[RPBE//rev-vdW-DF2] the reaction CH2CCHCHCHCHCC* → CH2CCHCH* + CHCHCC* on Si-terminated PtSi(011) (axes b < a < c) (remark: not checked against measurements): reaction energy (each species adsorbed separately) = -0.18 eV
[harmonic transition-state theory on optB88-vdW//rev-vdW-DF2] reaction Ti(CH3)Cp2* → Ti(CH3)(Cp)* + (Cp)* on Si-terminated C54-TiSi2(111) (remark: the same calculation in rev-vdW-DF2 missed its lab check on barriers; the surface itself rearranges; a much lower path may exist; DFT didn't follow the whole path): log10 of the backward rate constant in s⁻¹ (300 °C, per site at unit coverages) = 2.9
[rev-vdW-DF2 with spin-orbit coupling] stack of α-In2Se3-type Ga2Se3 (fourfold side up), α-In2Se3-type Ga2Se3 (fourfold side down) and α-In2Se3-type Ga2Se3 (fourfold side down) (bottom to top) in AcBbA BcCaB CaAbC stacking, bottom-up stacking notation, uppercase anions (remark: not checked against measurements; rough, as the gap is nearly or fully closed): mean electrostatic potential at layer 2's atoms minus layer 1's (from the bottom) = 86.6 mV, mean electrostatic potential at layer 3's atoms minus layer 2's (from the bottom) = -804.4 mV
[PBE0-D3(BJ)] gaseous NbH(OEt)4: dipole moment = 1.78 D, HOMO energy = -7.20 eV, calculated HOMO-LUMO gap = 6.45 eV, zero-point energy = 758.9 kJ/mol, standard entropy at 298 K = 601 J/(mol K), harmonic wavenumber of the strongest infrared band = 1162 cm-1
[r2SCAN with a full core hole] a-InGaZnO4 at a low density of 5.24 g/cm³, O atom (neighbours In at 2.07 Å (which has 5 O), In at 2.11 Å (5 O), In at 2.12 Å (6 O)), quenched sample no. 1, free of defects, convolved with a 1 eV broadening function, energies calibrated on the observed peak of ZnO (remark: such values missed their lab check; a learned potential made the glass): onset of the O K-edge absorption (where the cross-section reaches 0.25 Mb) = 531.28 eV, centroid of the O K-edge absorption (over 528 to 548 eV) = 538.33 eV, peak energy of the O K-edge absorption (1st of 4 peaks) = 532.8 eV, peak energy of the O K-edge absorption (2nd of 4 peaks) = 534.8 eV, peak energy of the O K-edge absorption (3rd of 4 peaks) = 538.3 eV, peak energy of the O K-edge absorption (4th of 4 peaks) = 543.9 eV
[ωB97M-V//ωB97X-D3(BJ)] gaseous ZnEt(NiPr2), name: (diisopropylamido)(ethyl)zinc (remark: the ion is at best metastable): Zn 4s share of the extra electron's orbital in the relaxed anion = 34 %, C 2p share of the extra electron's orbital in the relaxed anion = 10 %, C 2s share of the extra electron's orbital in the relaxed anion = 6 %, N 2p share of the extra electron's orbital in the relaxed anion = 5 %, share of the extra electron's orbital in the relaxed anion that lies outside the free atoms' occupied shells = 40 %, root-mean-square radius of the extra electron's orbital in the relaxed anion = 2.6 Å
[harmonic transition-state theory on RPBE//rev-vdW-DF2] formation of Ta(NH2)* and (CH3)3CNH2* from Ta((CH3)3CNH2)(NH2)* on the N-terminated (10-11) facet of ε-phase TaN: log10 of the forward rate constant in s⁻¹ (200 °C) = 1.1, log10 of the forward rate constant in s⁻¹ (300 °C) = 3.2, log10 of the forward rate constant in s⁻¹ (400 °C) = 4.7, log10 of the backward rate constant in s⁻¹ (300 °C, per site at unit coverages) = 3.2
[TASK on r2SCAN geometries] carbon-doped InP (F-43m) with a dopant concentration of 7.3×10²⁰ atoms/cm³ (3.7% of the indium replaced), periodic array of neutral dopants, at the undoped r2SCAN+rVV10 lattice, site symmetry 3m, no spin-orbit coupling (remark: not checked against measurements; another form is close in energy, and other methods may prefer it): calculated gap between the doped cell's filled and empty bands (at the sampled k-points) = 0.511 eV
[optB88-vdW//rev-vdW-DF2] adsorbed Cl atoms on the Si-terminated RhSi(011) facet, MnP prototype, axis order b < a < c, periodic surface cell of 1.58 square nanometres (remark: not checked against measurements; the surface itself rearranges; at best metastable in rev-vdW-DF2; may be far too high, as forms that rebuild the surface were set aside): mean formation energy per adsorbate (10.7 per nm², against Cl2(g)) = -1.69 eV, mean formation energy per adsorbate (11.4 per nm², against Cl2(g)) = -1.49 eV
[DD-PBE0 on HSE06 geometries] monoclinic HfO2 (space group P21/c, monoclinic), titanium interstitial defect (Ti_i), charge -1, spin 1/2, about C1 symmetry, nucleus: Hf with 7 O at 2.03 to 2.25 Å, 5.15 Å from the atom with the most spin (remark: hardly checked against measurements for such a metal; the orbital term is left out, and may be large; the isotropic part lacks core polarization): isotropic ¹⁷⁷Hf hyperfine coupling a = 14.9 MHz, axial ¹⁷⁷Hf hyperfine coupling b (A∥ = a + 2b) = 0.44 MHz
[r2SCAN-D4//PBE0-D3(BJ)] gas-phase reaction TiBr4 → TiBr3 + Br: bond dissociation enthalpy at 298 K = 338.3 kJ/mol
[harmonic transition-state theory on rev-vdW-DF2] H2(a) → 2 H(a) over Mo(110) predosed with O to 10.7 atoms/nm², periodic surface cell of 1.12 square nanometres (remark: this method missed its lab check on clean surfaces' barriers; the layer has a lower arrangement that the search missed): log10 of the forward rate constant in s⁻¹ (200 °C) = 11.7, log10 of the forward rate constant in s⁻¹ (300 °C) = 11.9, log10 of the forward rate constant in s⁻¹ (400 °C) = 12.0, log10 of the reaction probability per collision from the gas (300 °C, if the layer doesn't block it) = -1.2
[r2SCAN+rVV10] porous organosilicate glass (SiCOH) with a CH3:Si ratio of 2:3 (Si27C18O45H54 model), reaction Si-O + HBr → Si-Br + H-O of one molecule with one Si-O bond, product structure from scission of a representative 1.61 Å bond in a 143° Si–O–Si bridge, target Si originally bound to 4 O, departing O to 2 Si (remark: the glass is a bond-switching model): Bader charge of the attacked Si = 3.15 e, Bader charge of the leaving O = -1.45 e, Bader charge of the molecule's Br = -0.71 e, Bader charge of the transferred H = 0.63 e
[rev-vdW-DF2] Br_S point defect in suspended monolayer 1T-ZrS2: most stable charge with Fermi level in mid gap = 1 e
[LAK + Boltzmann transport with a constant mean free path] W2B (space group I4/mcm, tetragonal), r2SCAN-relaxed structure (remark: not checked against measurements; the lattice has imaginary phonons at 295 K in one or more functionals): transverse orbital magnetoresistance Δρ/ρ (averaged over three axes, with field times mean free path at 100 T nm) = 1.7 %, transverse orbital magnetoresistance Δρ/ρ (averaged over three axes, with field times mean free path at 1000 T nm) = 39 %, longitudinal orbital magnetoresistance Δρ/ρ (averaged over three axes, with field times mean free path at 100 T nm) = 0.57 %, longitudinal orbital magnetoresistance Δρ/ρ (averaged over three axes, with field times mean free path at 1000 T nm) = 12 %
[HSE06 ΔSCF on r2SCAN+rVV10 geometries] a-Al2O3 with OH coverage of 7.2 nm⁻², surface O atom (bonded to H and 2 Al; donating an H bond to Cl; 2.4 Å below the adsorbate-free surface's top heavy atom) beside intact adsorbed AlMe2Cl, surface concentration Γ = 0.90 nm⁻² (remark: its lab check passed, but had no case like this; one small patch, and a learned potential made the glass; the surface is metastable, as it has a lower form; a bond of the surface opens): core-level O 1s binding energy (from the vacuum level of the adsorbate-free surface, calibrated to one measured line) = 538.33 eV, core-level O 1s binding-energy shift (relative to the substrate's own line) = 2.34 eV